First-principles data

| compound | space group | system | theory | remark | result |
|---|---|---|---|---|---|
| Ti2AlC (titanium aluminum carbide) | R-3m | - | PBEsol+DMFT | - | largest persistent d-electron local moment in the paramagnet 0.077 μ_B; maximum short-time (τ = 0) d-shell moment 1.550 μ_B; quasiparticle mass renormalization 1.101 |
| SrYIn4 | I-4m2 | - | HSE06 | - | theoretical bandgap 0.00 eV |
| W2TiSiC4 | P3m1 | - | HSE06 | - | E_f 0.23 eV atom⁻¹ |
| Ti-Ta-Au compound Ti2TaAu | Ama2 | - | PBEsol+DMFT | - | largest persistent d-electron local moment in the paramagnet 0.158 μ_B; maximum short-time (τ = 0) d-shell moment 1.649 μ_B; quasiparticle mass renormalization 1.127 |
| Sc2HfInC | P4/mmm | +0.5% uniaxial strain along [110] | MACE-MPA-0 (machine-learned potential) | without LO-TO splitting | top zone-centre optical mode 380 cm-1 |
| Mg2In2S2Se3 | P-3m1 | - | r2SCAN+D3(BJ) | - | directionally averaged hole effective mass (harmonic mean) 0.609 m₀ |
| α-Ge3N4 | - | - | r2SCAN | - | mean atomic volume 12.4 A^3/atom |
| Mg2SCl2 | P-3m1 | - | r2SCAN+D3(BJ) | - | mean atomic volume 20.0 A^3/atom |
| AlGaTe3 (aluminum gallium telluride) | Cc | -1% biaxial strain in the (100) plane | HSE06 | - | unit-cell parameter a 7.437 angstrom; unit-cell parameter b 12.53 angstrom; cell length c 7.350 angstrom; crystal density 4.984 g cm⁻³; mean nearest-neighbour (NN) spacing 2.589 angstrom; shortest bond length from Te to its first coordination sphere 2.548 angstrom |
| Ni-Fe-Al compound Ni3FeAl4 | P4/mmm | - | MS-B86bl | - | mean atomic volume 11.8 A^3/atom |
| γ'-MoC | P63/mmc | at 8 GPa | PET-OMat-S (machine-learned potential) | - | lowest zone-center optical phonon frequency (negative if imaginary) 126.0 cm-1 |
| Sr-Zr-Pt compound SrZr2Pt2 | I4/mmm | - | LDA | - | E_f -0.82 eV atom⁻¹ |